Simulation summary

Within transition-state theory on rev-vdW-DF2//r2SCAN+rVV10 (no better than guessing on published processes), the initial uptake of bis(ethylbenzene)molybdenum with no inhibitor on bare Mo(110) versus dried amorphous SiO2, with strained, exposed Si and 1.4 free OH per nm² (precursor at 10 Pa) (remark: this method missed its lab check on sticking probabilities; first steps on ideal surfaces, not a film's selectivity; one patch of a glass that a learned potential made; the slab has a lower form; this approach missed its lab check on selectivity; uptake on Mo(110) may be too high; uptake on dried SiO2 may be too low) is found to have a log10 of the uptake rate on Mo(110) over that on dried SiO2 (150 °C) of 9.6, a log10 of the uptake rate on Mo(110) over that on dried SiO2 (250 °C) of 8.7 and a log10 of the uptake rate on Mo(110) over that on dried SiO2 (350 °C) of 8.1.